Si vacancy near the SiO2/4H-SiC interface on the polar faces (model 3), Si-face 4H-SiC (0001) with SiO2, interface 1, site 0.6 Å inside the 4H-SiC bonded to 3 C atoms and 1 O atoms by HSE (remark: one site in one model; the defect moves or rebonds away from this site; its rebonding leaves an atom further out short of a bond; a broken-symmetry spin state) => net spin magnetic moment in charge state +1 1 μ_B, shortest distance between C atoms on opposite sides of the vacancy, charge state +1 1.47 Å, maximum on-site spin moment from Hirshfeld partitioning, on C, charge state +1 1.10 μ_B